Calculated properties

compound; symmetry; system; theory; remark; result
NiPdAs; P-62m; geometry optimized at the r²SCAN level; r2SCAN + Boltzmann transport with a constant mean free path; "this method missed its lab check; the bands' parts of the mean Hall coefficient nearly cancel, so unequal scattering could change even its sign"; "ordinary low-field Hall coefficient RH for B ∥ a at 295 K (negative for electrons) 0.917 ×10⁻¹⁰ m³/C; low-field ordinary Hall coeff. (295 K, B ∥ c, n-type negative) -0.568 ×10⁻¹⁰ m³/C; orientationally averaged weak-field ordinary Hall coefficient at 295 K 0.422 ×10⁻¹⁰ m³/C"
δ′-Ti2N; -; geometry optimized at the r²SCAN level; HSE06 + Boltzmann transport with a constant relaxation time; "the same calculation in r2SCAN missed its lab check on Hall coefficients for a constant mean free path; the mean Hall coefficient's sign depends on the scattering that is assumed"; "ordinary low-field Hall coefficient RH for B ∥ a at 295 K (negative for electrons) -2.79 ×10⁻¹⁰ m³/C; low-field ordinary Hall coeff. (295 K, B ∥ c, n-type negative) -0.437 ×10⁻¹⁰ m³/C; orientationally averaged weak-field ordinary Hall coefficient at 295 K -2.00 ×10⁻¹⁰ m³/C"
1T'-TaTe2; C2/m; structure optimized with r2SCAN, axes chosen so that a > c > b; HSE06 + Boltzmann transport with a constant relaxation time; "the same calculation in r2SCAN missed its lab check on Hall coefficients for a constant mean free path; without dispersion, so weakly bound layers or chains may lie too far apart; so anisotropic that a polycrystal's value can lie far from the mean"; orientationally averaged weak-field ordinary Hall coefficient at 295 K -1.52 ×10⁻¹⁰ m³/C
CaPdCd; Pnma; at the r2SCAN equilibrium geometry, lattice constants ordered b < a < c; LAK + Boltzmann transport with a constant mean free path; "the same calculation in r2SCAN missed its lab check; a component's sign depends on the scattering that is assumed"; "ordinary low-field Hall coefficient RH for B ∥ a at 295 K (negative for electrons) -0.938 ×10⁻¹⁰ m³/C; ordinary Hall coefficient for B ∥ b and ωcτ ≪ 1 at 295 K (RH < 0 for electrons) -2.62 ×10⁻¹⁰ m³/C; low-field ordinary Hall coeff. (295 K, B ∥ c, n-type negative) -1.48 ×10⁻¹⁰ m³/C; orientationally averaged weak-field ordinary Hall coefficient at 295 K -1.68 ×10⁻¹⁰ m³/C"
γ2′-AuCd; -; at the r2SCAN equilibrium geometry, lattice constants ordered b < a < c; LAK + Boltzmann transport with a constant relaxation time; "the same calculation in r2SCAN missed its lab check on Hall coefficients for a constant mean free path; the mean Hall coefficient's sign depends on the scattering that is assumed"; "ordinary low-field Hall coefficient RH for B ∥ a at 295 K (negative for electrons) -0.005 ×10⁻¹⁰ m³/C; ordinary Hall coefficient for B ∥ b and ωcτ ≪ 1 at 295 K (RH < 0 for electrons) -0.588 ×10⁻¹⁰ m³/C; low-field ordinary Hall coeff. (295 K, B ∥ c, n-type negative) -0.031 ×10⁻¹⁰ m³/C; orientationally averaged weak-field ordinary Hall coefficient at 295 K -0.208 ×10⁻¹⁰ m³/C"
BaIrIn2; Cmcm; geometry optimized at the r²SCAN level, axis convention a < c < b; r2SCAN + Boltzmann transport with a constant mean free path; "this method missed its lab check; a component's sign depends on the scattering that is assumed; so anisotropic that a polycrystal's value can lie far from the mean"; "ordinary low-field Hall coefficient RH for B ∥ a at 295 K (negative for electrons) -0.434 ×10⁻¹⁰ m³/C; ordinary Hall coefficient for B ∥ b and ωcτ ≪ 1 at 295 K (RH < 0 for electrons) 1.85 ×10⁻¹⁰ m³/C; low-field ordinary Hall coeff. (295 K, B ∥ c, n-type negative) 3.88 ×10⁻¹⁰ m³/C; orientationally averaged weak-field ordinary Hall coefficient at 295 K 1.77 ×10⁻¹⁰ m³/C"
BaCuP; P6_3/mmc; geometry optimized at the r²SCAN level; PBEsol + Boltzmann transport with a constant relaxation time; "the same calculation in r2SCAN missed its lab check on Hall coefficients for a constant mean free path; the mean Hall coefficient's sign depends on the scattering that is assumed; so anisotropic that a polycrystal's value can lie far from the mean"; "ordinary low-field Hall coefficient RH for B ∥ a at 295 K (negative for electrons) -24.7 ×10⁻¹⁰ m³/C; low-field ordinary Hall coeff. (295 K, B ∥ c, n-type negative) 42.9 ×10⁻¹⁰ m³/C; orientationally averaged weak-field ordinary Hall coefficient at 295 K -2.15 ×10⁻¹⁰ m³/C"
Lu8Te; P-62m; geometry optimized at the r²SCAN level; r2SCAN+SOC + Boltzmann transport with a constant relaxation time; "the same calculation in r2SCAN missed its lab check on Hall coefficients for a constant mean free path; a component's sign depends on the scattering that is assumed; so anisotropic that a polycrystal's value can lie far from the mean"; "ordinary low-field Hall coefficient RH for B ∥ a at 295 K (negative for electrons) -4.10 ×10⁻¹⁰ m³/C; low-field ordinary Hall coeff. (295 K, B ∥ c, n-type negative) -50.6 ×10⁻¹⁰ m³/C; orientationally averaged weak-field ordinary Hall coefficient at 295 K -19.6 ×10⁻¹⁰ m³/C"